Computed values

intermetallic Ti2MnCo (P4/mmm)
functional: MACE-MPA-0 (machine-learned potential)
VRH shear modulus G: 74.08 GPa
Young's modulus (Voigt–Reuss–Hill average): 194.1 GPa
c11: 307.1 GPa
c12: 105.7 GPa
c13: 110.3 GPa
c33: 267.0 GPa

intermetallic TiWMo2Al12 (P-1)
functional: PET-OMat-S (machine-learned potential)
VRH shear modulus G: 86.10 GPa
Young's modulus (Voigt–Reuss–Hill average): 212.1 GPa
max. Γ phonon freq. (computed cell): 391.6 cm-1

intermetallic MnCo3 (P4/mmm)
functional: PET-OMat-S (machine-learned potential)
VRH shear modulus G: 74.18 GPa
Young's modulus (Voigt–Reuss–Hill average): 190.8 GPa
c11: 194.6 GPa
c12: 128.6 GPa
c13: 125.1 GPa
c33: 189.7 GPa

In2AlGaPAs3 (Pmm2)
functional: PET-OMat-S (machine-learned potential)
VRH shear modulus G: 32.09 GPa
Young's modulus (Voigt–Reuss–Hill average): 81.16 GPa
mixing energy relative to In2Ga2PAs3 and In2Al2PAs3 in the Pmm2 structure: 4.741 meV/atom
Poisson's ratio (Voigt–Reuss–Hill average): 0.265
Vickers hardness (empirical model): 4.845 GPa
polycrystalline longitudinal sound velocity: 4.619 km s⁻¹

NaAgLi2Se2 (sodium silver lithium selenide) (P-4m2)
functional: PBE
VRH shear modulus G: 13.86 GPa
Young's modulus (Voigt–Reuss–Hill average): 36.84 GPa
mixing energy relative to NaLiSe and AgLiSe in the F-43m structure: 7.870 meV/atom

SrPdPt (Imma)
functional: PET-OMat-S (machine-learned potential)
VRH shear modulus G: 38.90 GPa
Young's modulus (Voigt–Reuss–Hill average): 102.7 GPa
max. Γ phonon freq. (computed cell): 194.0 cm-1
mixing energy relative to SrPt2 and SrPd2 in the Fd-3m structure: -4.750 meV/atom
Poisson's ratio (Voigt–Reuss–Hill average): 0.320
polycrystalline longitudinal sound velocity: 3.745 km s⁻¹

Br2CuH4O4Pb2 (P4mm)
functional: SevenNet-0 (machine-learned potential)
VRH shear modulus G: 9.94 GPa
Young's modulus (Voigt–Reuss–Hill average): 26.58 GPa
c11: 56.00 GPa
c12: 20.45 GPa
c13: 14.80 GPa
c33: 38.57 GPa

Na4SiGeS6 (Cm)
functional: SevenNet-l3i5 (machine-learned potential)
VRH shear modulus G: 9.90 GPa
Young's modulus (Voigt–Reuss–Hill average): 26.30 GPa
max. Γ phonon freq. (computed cell): 531.6 cm-1
Poisson's ratio (Voigt–Reuss–Hill average): 0.328
polycrystalline longitudinal sound velocity: 4.274 km s⁻¹
transverse wave speed c_T in a polycrystalline solid: 2.164 km s⁻¹

Y2InGaO6 (yttrium indium gallium oxide) (R3)
functional: MACE-MPA-0+D3(BJ) (machine-learned potential)
VRH shear modulus G: 59.70 GPa
Young's modulus (Voigt–Reuss–Hill average): 158.7 GPa
max. Γ phonon freq. (computed cell): 597.6 cm-1
mixing energy relative to YInO3 and YGaO3 in the R32 structure: -1.322 meV/atom
Poisson's ratio (Voigt–Reuss–Hill average): 0.329
polycrystalline longitudinal sound velocity: 6.331 km s⁻¹

BiSbTe3 (P2/m)
functional: PET-OMat-S+D3(BJ) (machine-learned potential)
VRH shear modulus G: 16.42 GPa
Young's modulus (Voigt–Reuss–Hill average): 42.76 GPa

ordered Ba0.5Sr0.5Al4 (C2/m)
functional: MACE-MPA-0 (machine-learned potential)
VRH shear modulus G: 28.15 GPa
Young's modulus (Voigt–Reuss–Hill average): 72.09 GPa
max. Γ phonon freq. (computed cell): 321.7 cm-1
Poisson's ratio (Voigt–Reuss–Hill average): 0.280
polycrystalline longitudinal sound velocity: 5.375 km s⁻¹
transverse wave speed c_T in a polycrystalline solid: 2.970 km s⁻¹

intermetallic ScMo2Ga4 (I4/mmm)
functional: MACE-MPA-0 (machine-learned potential)
VRH shear modulus G: 59.13 GPa
Young's modulus (Voigt–Reuss–Hill average): 155.7 GPa
c11: 197.5 GPa
c12: 121.3 GPa
c13: 87.90 GPa
c33: 287.5 GPa

In4S2SeTe (Cm)
functional: PET-OMAD-S+D3(BJ) (machine-learned potential)
VRH shear modulus G: 15.65 GPa
Young's modulus (Voigt–Reuss–Hill average): 40.25 GPa
Poisson's ratio (Voigt–Reuss–Hill average): 0.286

Nb3CN2 (P-6m2)
functional: MACE-MPA-0 (machine-learned potential)
VRH shear modulus G: 120.8 GPa
Young's modulus (Voigt–Reuss–Hill average): 323.5 GPa
c11: 528.9 GPa
c12: 251.3 GPa
c13: 211.1 GPa
c33: 622.2 GPa

BiSbTe (P3m1)
functional: PBEsol
remark: doubtful
VRH shear modulus G: 24.76 GPa
Young's modulus (Voigt–Reuss–Hill average): 62.10 GPa
c11: 83.76 GPa
c12: 23.21 GPa
c13: 29.93 GPa
c33: 52.12 GPa

intermetallic MnFe2Ni5 (Cmmm)
functional: SevenNet-l3i5 (machine-learned potential)
VRH shear modulus G: 61.72 GPa
Young's modulus (Voigt–Reuss–Hill average): 160.1 GPa
Poisson's ratio (Voigt–Reuss–Hill average): 0.297